| Formula | Symmetry | Theory | Result |
|---|---|---|---|
| orthorhombic Ga4AuRhY2 | Amm2 | r2SCAN | minimum Ga–Ga interatomic distance 2.54 Å; shortest Rh–Ga distance 2.61 Å; shortest Au–Ga distance 2.68 Å; shortest Y–Rh distance 2.91 Å; shortest Y–Au distance 2.96 Å |
| monoclinic Y6As3PSe2 | C2/m | r2SCAN | E_f -1.96 eV atom⁻¹ |
| A15 Mo3Os | Pm-3n | r2SCAN | intensity reflection coefficient at 450 nm 65 %; intensity reflection coefficient at 550 nm 66 %; intensity reflection coefficient at 633 nm 68 %; intensity reflection coefficient at 650 nm 68 % |
| orthorhombic Pt2Fe | Cmcm | r2SCAN | d ln M/d ln V 0.37; B 221 GPa |
| tetragonal Zn4Au6Ag | I-42m | r2SCAN | CIE L* 92; CIELAB a* -1; CIELAB b* 3; CIELAB chroma C* 3 |
| trigonal K3LuP2O8 | P-3 | r2SCAN | m_e* (DOS) 0.49 m_e; conduction band effective density of states N_c at 300 K 8.7e+18 cm^-3; energy offset of the second conduction band from the first 0.83 eV; hole effective mass 19 m_e; m_h* (DOS) 25 m_e; VB effective density of states at 300 K 3.2e+21 cm^-3 |
| triclinic AuCe2P2O | P-1 | r2SCAN | absolute local spin moment on Ce including SOC 0.89 μB; net spin magnetisation including spin-orbit coupling 1.98 μB per formula unit |
| triclinic CaCu2P4O14 | P-1 | HSE06 | computed minimum vertical gap between the valence and conduction bands 2.24 eV; computed band gap with SOC 2.16 eV |